Calculated properties

When the gas-phase protolysis Pt(CH3)2(CO)2 + CH3OH → Pt(CH3O)(CH3)(CO)2 + CH4 is calculated with ωB97M-V//ωB97X-D3(BJ) (remark: this method missed its lab check on transition metals' reaction enthalpies), the reaction enthalpy at 298 K is -12.0 kJ/mol, the Gibbs energy of reaction at 100 °C and 1 bar is 2.2 kJ/mol, the Gibbs energy of reaction at 200 °C and 1 bar is 6.0 kJ/mol, the Gibbs energy of reaction at 300 °C and 1 bar is 9.7 kJ/mol and the Gibbs energy of reaction at 400 °C and 1 bar is 13.5 kJ/mol.
When a surface N atom (bonded to 3 H and Al; donating 2 H bonds to F, donating an H bond to N; 0.1 Å above the adsorbate-free surface's top heavy atom) beside intact adsorbed WF6 on AlN(10-10) with 1 ML of NH2 on Al and 1 ML of H on N (1 ML = one per top-layer atom of that element) (adsorption density 1.08 nm⁻²) is calculated with r2SCAN on r2SCAN+rVV10 geometries (remark: at best metastable, as a reacted form is lower; a bond of the surface opens), the Bader charge of N (ground state) is -1.51 e and the Bader charge of N (with the core hole, counting its charge) is -1.41 e.
We ran r2SCAN+rVV10 on rescaled PBEsol geometries on the close-packed steps, alternately of type A and type B, between (0001) terraces of hexagonal Co (P6_3/mmc, #194) (1 ML high, unreconstructed) (remark: not checked against measurements; fitted to a few narrow terraces) and found that its step-step repulsion coefficient A (in an energy per length of A/w² for terraces of width w) is -190 meV Å.
When an O atom (of a hydroxyl; neighbours Ga at 1.88 Å (which has 4 O), In at 2.11 Å (4 O); H at 1.005 Å; 1.0 Å from the defect) at interstitial H (charge +1; as a hydroxyl; nearest metals Ga at 2.4 Å, Ga at 2.5 Å, In at 2.6 Å, Ga at 2.7 Å and In at 3.0 Å) in amorphous 1:2:1 indium-gallium-zinc oxide is calculated with r²SCAN (remark: not checked against measurements; a learned potential made the glass; without the cell's charged background, about 0.2 eV higher per unit of positive charge; with the core hole its sign may differ), the initial-state O 1s binding-energy shift (relative to its element's mean in the defect-free film) is 0.97 eV and the initial-state O 1s binding-energy shift (relative to the same atom without the defect) is 1.19 eV.
We ran HSE06 ΔSCF on r2SCAN+rVV10 geometries on a Si atom (in SiH3; bonded to 3 H, and to Cl of the surface) of reacted Si2H6 (split into ClH3Si (with Cl from the slab, with no bond to the surface) and SiH3 (on Ge)) on Si0.5Ge0.5(100)-(2×1), with one Cl on each dimer atom (coverage 0.82 per nm²) (remark: its lab check passed, but had no case like this; one random arrangement of the alloy; other products may be lower) and found that its core-level Si 2p3/2 binding energy (from the vacuum level of the adsorbate-free surface, calibrated to one measured line) is 106.90 eV and its core-level Si 2p3/2 binding-energy shift (relative to the substrate's own line) is 1.47 eV.
We ran r2SCAN+rVV10 on the band of the wag of AsH2 bonded to Si (one mode per cell) at the reacting site after the step AsH3(g) → AsH2* + H* (at the two atoms of one dimer (bare Si and bare Si)) on clean Si0.75Ge0.25(001)(2×1) (cell area 2.4 nm²) (remark: the product may have lower forms) and found that its harmonic wavenumber is 595 cm-1 and its harmonic wavenumber with D in place of H is 443 cm-1.
When gaseous AlMe(NMe3) (name: methyl(trimethylamine)aluminium) is calculated with binary-encounter-Bethe (BEB) theory on G0W0 levels//ωB97X-D3(BJ) (remark: not checked against measurements), the total electron-impact ionization cross section at 50 eV is 18.8 Å², the total electron-impact ionization cross section at 70 eV is 19.2 Å², the total electron-impact ionization cross section at 100 eV is 18.2 Å², the total electron-impact ionization cross section at 200 eV is 13.9 Å², the total electron-impact ionization cross section at 500 eV is 7.93 Å² and the total electron-impact ionization cross section at 1000 eV is 4.75 Å².
We ran r2SCAN-D4/SMD//B3LYP-D4 on the aqueous oxidation of the Ge-Ge bond of GeH3-GeH3 (a cluster model of germanium) by H2SO5 (3 extra waters included explicitly, relative to the preassociated etchant at 1 M, single-step oxidation path) (remark: this method missed its lab check; the change with temperature is unreliable; B3LYP-D4 and ωB97M-V disagree, so the saddle may be misplaced; ωB97M-V's barriers for Ge and SiGe are far above those from measured etch rates) and found that its log10 of the Eyring rate per bond in s⁻¹ (80 °C, 1 mol/L of preassociated etchant) is -1.7 and its log10 of the Eyring rate per bond in s⁻¹ (130 °C, 1 mol/L of preassociated etchant) is -0.8.
We ran harmonic transition-state theory on r2SCAN+rVV10//rev-vdW-DF2 on dissociation of adsorbed Al(C2H5)2(CH3O) into adsorbed Al(C2H5)(CH3O) and C2H5 on the Al-terminated (110) surface of D0₂₃ ZrAl3 (remark: the same calculation in rev-vdW-DF2 missed its lab check on barriers) and found that its log10 of the forward rate constant in s⁻¹ (200 °C) is 11.9, its log10 of the forward rate constant in s⁻¹ (300 °C) is 12.0, its log10 of the forward rate constant in s⁻¹ (400 °C) is 12.0, its log10 of the backward rate constant in s⁻¹ (300 °C, per site at unit coverages) is 10.1 and its log10 of the reaction probability per collision from the gas (300 °C) is 0.0.
We ran harmonic transition-state theory on RPBE//rev-vdW-DF2 on SiBr3CH3* → SiBr3* + CH3* on TiSi(210) (Si-term., b < c < a) (remark: only an estimate, as no saddle converged; the reactant is unbound in this method, so this means little) and found that its log10 of the forward rate constant in s⁻¹ (200 °C) is 1.1, its log10 of the forward rate constant in s⁻¹ (300 °C) is 3.2 and its log10 of the forward rate constant in s⁻¹ (400 °C) is 4.6.
We ran r²SCAN on an O atom (bonded to 3 In and 1 Zn; 2.94 Å from the defect) at interstitial H (charge -1; as H on metal; nearest metals In at 1.8 Å, In at 2.1 Å, Ga at 2.7 Å, Ga at 2.8 Å and In at 3.2 Å) in amorphous 2:3:1 indium-gallium-zinc oxide (remark: not checked against measurements; a learned potential made the glass; the structure isn't a minimum in HSE06; usually not the lowest form at this charge; includes a lasting rearrangement of the glass; without the cell's charged background, about 0.2 eV higher per unit of positive charge; with the core hole its sign may differ) and found that its initial-state O 1s binding-energy shift (relative to its element's mean in the defect-free film) is 0.11 eV and its initial-state O 1s binding-energy shift (relative to the same atom without the defect) is 0.01 eV.
We ran r2SCAN+rVV10 on a surface Si atom (bonded to 4 Ni and Si, and to Zr of the adsorbate; 0.2 Å above the adsorbate-free surface's top heavy atom) beside intact adsorbed Zr(NMe2)4 on clean (010) face of orthorhombic NiSi (Pnma, shortest axis b) (adsorption density 0.44 nm⁻²) (remark: the thin slab distorts; the surface is metastable, as it has a lower form; partly dissociated, with a bond stretched by over 18%) and found that its shortest bond length Si-Ni is 2.27 Å, its longest bond length Si-Ni is 2.46 Å, its bond length Si-Si is 2.49 Å and its bond length Si-Zr (to the adsorbate) is 3.01 Å.